DFT results

We ran r²SCAN+rVV10 on a Sb substitutional on Si (site 4 of 6) in Si8CGe7 (Pmm2) (1 of 16 replaced) and found that its ΔE_sub is 0.9 eV.